Calculated properties

Crystal	Symmetry	Case	Method	Remark	Result
orthorhombic Sn3Mg4 (1 0 0) surface	Immm	slab thickness = 8.1 Å	r2SCAN	-	work function φ 3.59 eV
rhombohedral ordered InAs0.2Sb0.8	R-3m	-	PBEsol	-	DOS within ~0.2 eV of EF 0.594 states/eV per atom
trigonal AlGa5P5As	P3m1	neutral arsenic on the gallium site (site 3 of 5), 48 atoms per supercell, pure elements as reference	MACE-MPA-0 (machine-learned potential)	-	E_form 1.76 eV
monoclinic MnInF3 (1 0 0) surface	C2/m	slab thickness = 16.2 Å	HSE06	not the ground state	total magnetic moment per atom 1.00 μB/atom
rhombohedral YLaAsSb	R3m	neutral yttrium on the lanthanum site, 28 atoms per supercell, pure elements as reference	r2SCAN+SOC	doubtful: it includes the strain energy of another functional's geometry	E_form 0.24 eV
Ge10SnSi3C2	Cm	-	r2SCAN	-	crystallographic density Dx 5.013 g/cm³; average nearest-neighbor distance 2.198 angstrom; cell length a 13.17 angstrom; b 7.663 angstrom; lattice parameter c 7.633 angstrom; cell angle beta (conventional cell) 124.9 deg
Bi5SbS3Te6	-	sheet	HSE03	doubtful	electron affinity 4.45 eV
orthorhombic TiZr2SiO8	Cmm2	substitutional hafnium on the zirconium site (site 1 of 2), 1 of 8 replaced	r2SCAN	-	calculated widest DOS gap near the Fermi level EF 2.597 eV; calculated energy of the lowest unoccupied state relative to the highest occupied state 2.597 eV
trigonal Sn2Au2CaSr	P-3m1	-	PBEsol	-	cell length a 4.781 angstrom; lattice parameter c 7.478 angstrom
tetragonal Fe8Si (1 0 1) surface	I4/mmm	slab thickness = 9.3 Å	LDA	-	DOS within ~0.2 eV of EF 1.469 states/eV per atom; spin polarization around the Fermi energy -12.65 %; largest local magnetic moment (spin contribution) 2.507 Bohr magnetons
tetragonal Al5IrFe4 (1 1 0) surface	P4/mmm	slab thickness = 8.2 Å	HSE06	-	DOS within ~0.2 eV of EF 0.163 states/eV per atom; spin polarization around the Fermi energy 24.70 %; largest local magnetic moment (spin contribution) 3.011 Bohr magnetons
orthorhombic Pd13Fe3	Amm2	substitutional copper on the palladium site (site 3 of 7), 1 of 26 replaced	HSEsol	doubtful	total spin moment per cell 27.95 Bohr magnetons
monoclinic PtHf2Se4Te2	Cm	sheet, 1L	HSE06+D3	doubtful	electron affinity 4.37 eV
hexagonal Al3ZnMg3	P63/m	-	PET-MAD-S 1.6 (machine-learned potential)	-	Voigt–Reuss–Hill shear modulus 16.48 GPa; polycrystalline Young's modulus (Hill) 44.85 GPa; C11 70.51 GPa; C12 50.24 GPa; C13 35.78 GPa; C33 99.82 GPa
triclinic SnAg2SrS3Se	P1	substitutional bismuth on the tin site, 1 of 4 replaced	PBEsol	-	substitution energy 1.04 eV
tetragonal GaCuHf4	P4/mcc	neutral copper-site vacancy, 24 atoms per supercell, pure elements as reference	rev-vdW-DF2	doubtful: it includes the strain energy of another functional's geometry	E_form 1.37 eV